Formula & Space group & Case & Theory & Remark & ΔE$_{sub}$ [eV] \\
\hline
C15 NbCr2 & Fd-3m & Mo substituting for Cr, 1 in 16 & LDA & doubtful: it includes the strain energy of another functional's geometry & 0.3 \\
Zr$_2$CN & R$\bar{3}$m & Ti on the Zr site, 1 in every 14 substituted & r²SCAN & - & 0.5 \\
Pt$_3$CuAl$_8$ & Cmmm & Sn on the Al site (next to 4 Pt), 1 in every 16 substituted & PBEsol & doubtful & 0.8 \\
β-InSe & P63/mmc & As substituting for Se, 1 in 16 & PET-OMat-S+D3(BJ) (machine-learned potential) & - & 1.4 \\
SnPtSe$_4$ & P$\bar{3}$m1 & N on the Se site (next to 3 Pt), 1 in every 16 substituted & PBE & doubtful: it includes the strain energy of another functional's geometry & 3.8 \\
Ga$_5$AlAs$_6$ & P3m1 & Si on the Ga site (site 3 of 5), 1 in every 20 substituted & PBE+D3 & doubtful: it includes the strain energy of another functional's geometry & 1.0 \\
GeSiC$_2$ & P$\bar{4}$m2 & Bi on the Ge site, 1 in every 8 substituted & AM05 & doubtful: it includes the strain energy of another functional's geometry & 4.4 \\
Y$_2$ScInN$_4$ & C2/m & Mg on the In site, 1 in every 4 substituted & PET-OMAD-S (machine-learned potential) & - & -1.4 \\
AgTa$_2$Sb$_3$ & P$\bar{4}$m2 & Hg on the Ag site, 1 in every 4 substituted & PBE & doubtful: it includes the strain energy of another functional's geometry & 0.2 \\
CaSb2 & P21/m & Ge substituting for Sb (6-fold site), 1 in 16 & PBEsol & - & 0.3 \\
LiPdGaCl$_6$ & P$\bar{3}$1c & Co on the Ga site, 1 in every 4 substituted & vdW-DF & doubtful: it includes the strain energy of another functional's geometry & 1.6 \\
InAl$_3$O$_6$ & R3 & Pb on the In site, 1 in every 4 substituted & LDA & doubtful: it includes the strain energy of another functional's geometry & 3.0 \\